Calculated properties

We ran r2SCAN+rVV10//rev-vdW-DF2 on P adatoms on the mixed Ru–Si-terminated (110) surface of CsCl-type RuSi (0.97 nm² cell) (remark: not checked against measurements) and found that its average formation energy per adsorbate at a coverage of 16.5 nm⁻², relative to gas-phase PH3 and H2 is -0.35 eV.
We ran r2SCAN+rVV10 on a rutile TiO2 supercell (8 formula units) with 1 Al and 1 V substituting for Ti atoms (lowest arrangement found, stress-free, space group P1) (remark: not checked against measurements) and found that its O contribution to the valence band maximum is 0.98, its V weight at the conduction band minimum (CBM) is 0.59, its Ti weight at the conduction band minimum (CBM) is 0.26 and its O weight at the conduction band minimum (CBM) is 0.15.
When a Ga atom (with a share of the trapped electrons; neighbours O at 1.89, 1.93 and 1.96 Å; nearest metal In at 2.77 Å; 1.69 Å from the defect) at an O vacancy holding one H (charge -1; as H on metal; the missing O was bonded to 3 In and 1 Ga; nearest metals Ga at 1.7 Å, In at 1.8 Å, In at 2.5 Å, Ga at 3.6 Å and Ga at 3.7 Å) in amorphous In-Ga oxide (In:Ga = 1:1) is calculated with r²SCAN (remark: such values missed their lab check; a learned potential made the glass; metals trap two of the electrons, and in HSE06 such forms are almost never as stable as charge +1), the nuclear quadrupole coupling constant C_Q of ⁷¹Ga is -26.5 MHz and the asymmetry ηQ of the quadrupole coupling tensor is 0.12.
When an isolated pair of neutral Ta and Re atoms (lowest electronic state found, relative to the separate atoms) is calculated with scalar-relativistic LDA (remark: not checked against measurements), the interaction potential at an internuclear distance of 1 Å is 258.6 eV.
When [1-210](10-11) STGB of hcp Re is calculated with RPBE (remark: the same calculation in r2SCAN missed its lab check), the GB energy is 0.348 J m⁻².
We ran r2SCAN+rVV10 on Sr-substituted polar orthorhombic Hf0.5Zr0.5O2 with Sr on 3.12% of cation sites and 1.56% of the O sites vacant to compensate it ((001) film at -3% biaxial strain, one quasi-random Zr16Hf15SrO63 cell, single domain, axis 1 the long one and 3 along the polarization as counted from fluorite) (remark: not checked against measurements) and found that its e31 is -0.53 C/m², its e32 is -2.01 C/m², its e15 is 0.02 C/m² and its e24 is 0.78 C/m².
We ran r2SCAN with HSE06 band edges on a substitutional molybdenum atom (MoC) in diamond (carbon) and found that its q_min (lowest stable charge state) is -1 e.
When an O atom (bonded to 2 In and 1 Ga; to 3 In and 1 Ga without the defect; 3.51 Å from the defect) at interstitial H (charge +1; as a hydroxyl; nearest metals Ga at 2.3 Å, In at 2.4 Å, Ga at 2.5 Å, Ga at 2.8 Å and In at 3.0 Å) in amorphous In-Ga-Zn oxide (In:Ga:Zn = 2:1:1) is calculated with r²SCAN (remark: such values missed their lab check; a learned potential made the glass), the ¹⁷O quadrupole coupling constant (C_Q) is -3.60 MHz and the asymmetry ηQ of the quadrupole coupling tensor is 0.70.
We ran PBEsol on r2SCAN geometries on the model's only Mo atom bonded to 13 Mo in the electrode in a stack of monoclinic-phase HfO2(010) capacitor with Mo(110) electrodes and 5.6 excess O atoms per nm² (remark: atoms' shifts narrowly missed their lab check; one small model of the interface) and found that its initial-state Mo 3d core-level shift relative to the average line inside the electrode is -0.10 eV.
When solid Al(C7H19Si2)2(C5H11Si) (C7H19Si2 has SMILES C[Si](C)(C)[CH-][Si](C)(C)C, C5H11Si has SMILES [CH-]=C[Si](C)(C)C) (molecular crystal, space group P-1, 2 formula units per primitive cell) is calculated with rev-vdW-DF2, the d_avg(Al–C) is 1.962 Å, the shortest intermolecular C···H distance is 2.82 Å, the shortest intermolecular hydrogen–hydrogen contact distance is 2.27 Å and the shortest intermolecular Si···H distance is 3.45 Å.
We ran CCSD(T)//ωB97X-D3(BJ) on the gas-phase dissociative ionization e⁻ + SiF(OMe) → Si(OMe) + F⁺ + 2 e⁻ (remark: not checked against measurements) and found that its thermochemical threshold at 0 K is 23.85 eV.
When a Zn atom (bonded to 4 O; 3.21 Å from the defect) at an O vacancy holding two H (charge +2; as one H on metal and a hydroxyl; the missing O was bonded to 1 In, 1 Ga and 1 Zn; nearest metals Zn at 1.9 Å, In at 2.1 Å, Ga at 2.7 Å, Zn at 3.4 Å and Zn at 3.4 Å) in amorphous InGaZnO4 of low density (5.53 g/cm³) is calculated with HSE06 on r2SCAN geometries (remark: such values missed their lab check; a learned potential made the glass), the C_Q(⁶⁷Zn) is 7.0 MHz.
When a single B-for-Zr substitution 4.6 Å under the terminating Si plane of ZrSi2(021) (axes c < a < b, B relaxes off the site) is calculated with rev-vdW-DF2 (remark: this method missed its lab check on pure metals; a host atom moved far off its site; metastable, as the impurity lies lower away from the site), the ΔE_sub (B from BH3(g) − 3/2 H2(g), Zr to Zr(s)) is 4.46 eV.
We ran optB88-vdW//rev-vdW-DF2 on the reaction SiH2I* → SiH2* + I* on Si-terminated Mo3Si(110) (remark: not checked against measurements) and found that its ΔrE for separately adsorbed species is -0.33 eV.
We ran rev-vdW-DF2 with HSE06 band edges on a carbon substitutional on strontium (CSr) in cubic perovskite strontium titanate (with the pure elements as reservoirs) (remark: not checked against measurements) and found that its defect formation energy at mid-gap is 5.59 eV and its lowest-formation-energy charge state at midgap is 2 e.
When gaseous SnCl2(py) (name: dichloro(pyridine)tin) is calculated with binary-encounter-Bethe (BEB) theory on Hartree-Fock orbitals with an ωB97M-V threshold (remark: not checked against measurements), the σ_max (total electron-impact ionization) is 21.8 Å² and the electron energy E_max at peak ionization cross section is 70 eV.
When a single Xe atom on pristine freestanding graphene (at the transition state for passing through) is calculated with r2SCAN+rVV10 (remark: bonds of the sheet break open), the wavenumber of the guest's highest vibration in the harmonic approximation (sheet immobilised) is 264 cm-1 and the 2nd largest harmonic wavenumber from the guest-only partial Hessian (sheet frozen) is 157 cm-1.
We ran PBE0-D3(BJ)//ωB97X-D3(BJ) on the Te + CF3 dissociation channel of the isolated Te(CF3) molecule (remark: not checked against measurements) and found that its bond dissociation energy at 0 K is 2.11 eV.
We ran HSE06 (relaxed in HSE06) on interstitial O in amorphous In-Ga-Zn oxide (In:Ga:Zn = 3:1:1) (at a site where it rests at charge 0 as a peroxide ion, with O bonded to Zn at 1.96 Å, In at 2.22 Å, In at 2.26 Å, and O bonded to Ga at 2.03 Å, Zn at 2.05 Å, In at 2.59 Å) (remark: a learned potential made the glass; not checked against measurements, and a related check on crystals missed; one site in one model; a lower form of another sort isn't counted) and found that its effective correlation energy U is -0.62 eV.
When the gas-phase reaction Cu(Me-amd) → Cu + Me-amd (Me-amd: N,N'-dimethylacetamidinate) is calculated with a collision-limit estimate on ωB97M(2)//PBE0-D3(BJ) with Lindemann falloff (remark: not checked against measurements), the log10 of the upper limit to the rate constant in s⁻¹ at 300 °C in 100 Pa of N2 is -8.5.
We ran ωB97M-V//ωB97X-D3(BJ) on gaseous InMe(tBu) (name: (tert-butyl)(methyl)indium) and found that its In 5p weight in the hole orbital created by vertical ionization is 39 %, its C 2p weight in the hole orbital created by vertical ionization is 24 %, its In 5s weight in the hole orbital created by vertical ionization is 22 %, its H 1s weight in the hole orbital created by vertical ionization is 6 %, its contribution from outside the free atoms' occupied shells to the orbital emptied by vertical ionisation is 6 % and its r_rms of the orbital vacated on vertical ionisation is 2.1 Å.
When the ligand transfer F* + GeCl4 → Cl* + GeFCl3, which hands Cl to a top Ga atom (originally bonded to 3 F and 2 O) on fluorinated β-Ga2O3(010) with 11.6 F/nm² (1.37 nm² cell) is calculated with RPBE//r2SCAN+rVV10 (remark: not checked against measurements; the ligand ends on another atom; the surface is metastable, as it has a lower form), the reaction energy from the separated reactants to the separated products is -0.11 eV and the desorption energy of the product molecule is -0.73 eV.
When polar orthorhombic (Pca21) ZrO2 with Al on 3.12% of the cation sites and F on 1.56% of the anion sites (stress-free, one quasi-random Zr31AlO63F cell, lowest unconstrained path found for polarization reversal in 32 formula units) is calculated with PBEsol (remark: not checked against measurements), the transition-state energy for polarization switching, relative to the initial polar state is 31.8 meV per formula unit.
We ran r2SCAN + Boltzmann transport with a constant mean free path on tin triphosphide (#166) (r2SCAN structure) (remark: not checked against measurements) and found that its orbital MR (B ⊥ I, Bλ = 100 T nm, three-axis average) is 0.51 %, its orbital MR (B ⊥ I, Bλ = 1000 T nm, three-axis average) is 21 %, its relative resistivity change from orbital motion in a longitudinal magnetic field, averaged over three axes at Bℓ = 100 T nm is 0.30 % and its relative resistivity change from orbital motion in a longitudinal magnetic field, averaged over three axes at Bℓ = 1000 T nm is 15 %.
We ran PBEsol + Boltzmann transport on hexagonal close-packed osmium and found that its ρa(673 K), phonon-limited is 18.6 μΩ·cm, its phonon-limited electrical resistivity along c at 673 K is 12.6 μΩ·cm and its directionally averaged electron-phonon resistivity at 673 K is 16.1 μΩ·cm.
When an O atom (bonded to 1 In and 3 Zn; 3.49 Å from the defect) at interstitial H (charge +1; as a hydroxyl; nearest metals Zn at 2.5 Å, Zn at 2.6 Å, In at 2.6 Å, In at 2.6 Å and Zn at 2.8 Å) in amorphous indium zinc oxide with an atomic In:Zn ratio of 1:2 is calculated with r²SCAN (remark: such values missed their lab check; a learned potential made the glass), the ¹⁷O quadrupole coupling constant (C_Q) is -1.91 MHz and the asymmetry ηQ of the quadrupole coupling tensor is 0.84.
When the etch step (*Si)SiH2(OH) + HCl(g) → *SiH + SiH2Cl(OH)(g) (HCl breaking the last Si-Si back bond) on Si(111) with a monolayer of H (one on each outermost Si atom) (1.15 nm² cell) is calculated with r2SCAN+rVV10 (remark: not checked against measurements), the adsorption energy E_ads before reaction (negative = exothermic) is -0.32 eV, the reaction energy from separated reactants to separated products is -0.80 eV, the energy of the adsorbed products relative to the separated reactants is -1.03 eV and the desorption energy E_des of the volatile product is 0.23 eV.
When zinc and molybdenum co-doped GaN, hexagonal BN-like polymorph with planarity enforced, 12.5% and 4.17% of cation sites respectively (stress-free, one quasi-random Ga40Zn6Mo2N48 cell) is calculated with r2SCAN+rVV10 (remark: not checked against measurements), the energy relative to the wurtzite phase is 365.4 meV per formula unit.
When freestanding 1T-ZrSe2 monolayer with one F adatom is calculated with r2SCAN+rVV10 + spin-orbit coupling (remark: depends on the cell's size; the same atoms are lower as another defect; such values missed their lab check), the (+/0) CTL above the VBM is -0.89 eV, the (+/0) CTL below the CBM is 1.58 eV and the CTL (+1/0) w.r.t. vacuum is -6.72 eV.
We ran ωB97M-V with measured sublimation enthalpies on the reaction Mo(PF3)6(g) + 6 H2(g) → Mo(s) + 4 PF3(g) + 2 PH3(g) + 6 HF(g) (remark: this method missed its lab check) and found that its ΔrH(298 K) is 5.22 eV.
When the initial uptake of bis(tert-butylimido)bis(dimethylamido)molybdenum after the inhibitor acetic acid (100 Pa; a full layer wherever it stays) on pristine TiN(100) against an amorphous SiO2 surface carrying 4.1 OH groups per nm² (precursor at 10 Pa) is calculated with transition-state theory on optB88-vdW//r2SCAN+rVV10 (no better than guessing on published processes) (remark: r2SCAN+rVV10 missed its lab check on sticking probabilities; first steps on ideal surfaces, not a film's selectivity; one patch of a glass that a learned potential made; the limits are for a further step that takes 1 s or no time; the slab has a lower form; this approach missed its lab check on selectivity; uptake on SiO2 is rough; uptake on TiN(100) is rough), the lower-bound log₁₀ uptake-rate ratio, TiN(100)/SiO2, at 150 °C is -44.7 and the upper limit of log10 of the uptake rate on TiN(100) over that on SiO2 at 150 °C is -39.2.
We ran HSE06 (partly with r2SCAN force constants) + T-matrix and Boltzmann transport on a phosphorus substitutional on arsenic (PAs) in zinc-blende aluminum arsenide (#216) (neutral, 1e20 defects/cm³) (remark: the same calculation in r2SCAN missed its lab check) and found that its mean phonon-defect scattering rate τ⁻¹ at a frequency of 0.5 THz is 0.0056 ns⁻¹, its mean phonon-defect scattering rate τ⁻¹ at a frequency of 1 THz is 0.094 ns⁻¹, its mean phonon-defect scattering rate τ⁻¹ at a frequency of 1.5 THz is 0.53 ns⁻¹, its mean phonon-defect scattering rate τ⁻¹ at a frequency of 2 THz is 2.0 ns⁻¹, its mean phonon-defect scattering rate τ⁻¹ at a frequency of 3 THz is 18 ns⁻¹ and its mean phonon-defect scattering rate τ⁻¹ at a frequency of 4 THz is 50 ns⁻¹.